Simulation summary

When the (11-20) Sc2SnN surface (R-3m) (6.5 Å film) is calculated with PBEsol, the DOS within ~0.2 eV of EF is 0.686 states/eV per atom.
We ran r2SCAN on the (100) surface of V5Au (Cmmm) (8.7 Å film) and found that its E_vac − EF is 4.85 eV.
When a neutral F-site vacancy (VF) in TaO2F (Imma) (32-atom cell, from the pure elements) is calculated with PBEsol, the formation energy is 5.66 eV.
We ran PBEsol on an Au dopant on a Rh site (AuRh) (site 1 of 3) in Y2Rh4AlGe3 (P-4m2) (12.5% Au) and found that its DOS within ~0.4 eV of EF is 0.590 states/eV per atom.
When the (010) Mn2TiSe4 surface (Cm) (8.7 Å film) is calculated with HSE06, the magnetic moment per atom is 1.43 μB/atom.
When Au substituting for Ti (15-fold site) in Ti5Si3 (P63/mcm) (1 in 20) is calculated with BLYP, the DOS within ~0.4 eV of EF is 0.753 states/eV per atom.
We ran HSEsol on the (010) Hf5TaC6 surface (C2/m) (14.6 Å film) and found that its DOS within ~0.2 eV of EF is 0.192 states/eV per atom.
When a Sb dopant on a Mo site (SbMo) in D019 MoCo3 (1 in 6) is calculated with PBEsol, the ΔE_sub is 0.79 eV.
When neutral Hg on the Zn site (HgZn) (site 2 of 7) in HgZn7SeTe7 (Pm) (32-atom cell, from the pure elements) is calculated with optB88-vdW (remark: doubtful: it includes the strain energy of another functional's geometry), the formation energy is 1.20 eV.
We ran PET-OMat-S (machine-learned potential) on Ru4Ir4Co (I4/mmm) and found that its lowest q = 0 optical phonon frequency ν_opt (minus sign if imaginary) is 112.5 cm⁻¹.
We ran TPSS on a sheet of SnTeS4 (Pmn21) (3 layers) and found that its average electron effective mass is 0.44 m₀.
We ran MACE-MPA-0+D3(BJ) (machine-learned potential) on a neutral Hf-site vacancy (VHf) (site 1 of 2) in Hf3GeO8 (P2/m) (24-atom cell, from the pure elements) and found that its formation energy is 16.52 eV.
We ran r2SCAN on HfZrMoZn (F-43m) and found that its a is 6.646 Å.
We ran r2SCAN on the (100) Mn3Ga2Al2 surface (C2/m) (4.0 Å film) and found that its DOS within ~0.2 eV of EF is 0.566 states/eV per atom, its DOS spin polarization near EF is -25.77 % and its largest atomic spin magnetic moment is 3.769 μ_B.
When Ba4Ir2AlGa (Pm) is calculated with r2SCAN, the atomic volume is 37.5 Å³/atom.
When a Li dopant on a Zn site (LiZn) (site 3 of 3) in La2CuZn4Ga3 (C222) (1 in 12) is calculated with HSE06, the DOS within ~0.4 eV of EF is 0.364 states/eV per atom.